Simulation summary

[PBE+D3(BJ)] Sn3S2Se4 (space group R3), at 0.5 GPa: cell parameter a = 6.538 angstrom, unit-cell parameter c = 17.63 angstrom, theoretical density = 5.619 g cm⁻³, average nearest-neighbor distance = 2.651 angstrom, d_min(S–first shell) = 2.608 angstrom, d_max from S to its first coordination shell = 2.611 angstrom
[LDA] Si4GeC3 (space group P-43m), ε_[111] = +1%, uniaxial: calculated energy band gap = 0.00 eV
[SevenNet-l3i5 (machine-learned potential)] Al3As2Sb (space group P3m1): single-crystal elastic constant C44 = 23.31 GPa
[HSE06@PBE] InBN2 (space group P3m1): calculated smallest valence-to-conduction band gap at the same k-point = 1.798 eV